DFT results

ε-Cu₃Sn [Pmmn], +1.5% shear strain between [010] and [100] by r²SCAN (remark: without LO-TO splitting) → maximum zone-center phonon frequency (no LO-TO splitting) 220 1/cm
Cd₂Rh₂Ge [C2/m] by GGA-PBEsol → density of states within about 0.4 eV of the Fermi energy 0.421 states/eV per atom, frequency of the highest optical mode at Γ in the computed cell 325.7 1/cm
RuNi2Si3 [P4/mmm] by GGA-PBEsol → lowest zone-centre optic mode frequency (negative when imaginary) 97.88 1/cm
Ti₄NiAg [P4/mmm] by PBEsol+SOC → density of states within about 0.2 eV of the Fermi energy 0.716 states/eV per atom
TaNb₅Ru₂ [I4/mmm] by HSE (remark: without LO-TO splitting) → maximum zone-center phonon frequency (no LO-TO splitting) 254 1/cm
MgWS₄ [P2/c], -3% biaxial strain in the (100) plane by HSE → computed VBM–CBM gap 0.56 eV
MgZrRu₄ [F4̄3m], on the lattice of MgZrFe4 by r²SCAN+rVV10 → computed VBM–CBM gap 0.00 eV
Ga₂AlP₂As [I4̄m2] by r²SCAN-L → E_f -0.55 eV/atom
Sc₂Te [P4/nmm] by AM05 → B0 59 GPa
LiAgTaNbO₆ [R3] by v2-sregTM (remark: doubtful) → harmonic average of the effective mass of holes over crystal directions 1.875 mₑ
YIn3Cu4O8 [R-3m] by PET-OMAD-S (machine-learned potential) → elastic-constant Debye temperature TD 327.2 K
WFe₂ [Fd3̄m] by HSE → density of states within about 0.2 eV of the Fermi energy 0.362 states/eV per atom, spin polarisation of the electronic states near the Fermi level 74.37 %, maximum spin magnetic moment on a single atom 3.134 μB